Computed values

Gd/Ta co-doped tetragonal ZrO₂ (P42/nmc) with 6.25% Gd and 6.25% Ta on the cation sites, fully relaxed, single Zr₂₈Gd₂Ta₂O₆₄ SQS
functional: r²SCAN+rVV10
ECN(Gd): 7.8
average bond length of Gd: 2.337 Å
ECN(Zr): 6.6
average bond length of Zr: 2.153 Å
ECN(Ta): 4.8
average bond length of Ta: 1.956 Å

monoclinic (P21/c) Hf0.5Zr0.5O2 with Gd on 6.25% of the cation sites, Ce on 3.12% of the cation sites and compensating vacancies on 1.56% of the O sites, stress-free, one quasi-random Zr15Hf14Gd2CeO63 cell
functional: r²SCAN+rVV10
ECN(Gd): 6.7
average bond length of Gd: 2.291 Å
ECN(Hf): 6.5
average bond length of Hf: 2.121 Å
ECN(Zr): 6.7
average bond length of Zr: 2.144 Å

Gd,Ce-codoped t-HfO₂ (P42/nmc) with 6.25% Gd and 3.12% Ce on the cation sublattice and 1.56% of O sites vacant for charge compensation, fully relaxed, single Hf₂₉Gd₂CeO₆₃ SQS
functional: r²SCAN+rVV10
ECN(Gd): 7.8
average bond length of Gd: 2.350 Å
ECN(Hf): 6.6
average bond length of Hf: 2.133 Å
ECN(Ce): 7.8
average bond length of Ce: 2.321 Å

Gd-doped, O-deficient tetragonal HfO₂ (P42/nmc) with Gd on 6.25% of cation sites and compensating vacancies on 1.56% of O sites, -1% biaxial strain relative to the polar phase's (111) plane, lowest-energy orientation for this phase, one Hf₃₀Gd₂O₆₃ SQS cell
functional: r²SCAN+rVV10
remark: the tetragonal cell is distorted, and is tetragonal only on average
ECN(Gd): 7.7
average bond length of Gd: 2.343 Å
ECN(Hf): 6.6
average bond length of Hf: 2.130 Å
ECN(O): 3.4
average bond length of O: 2.141 Å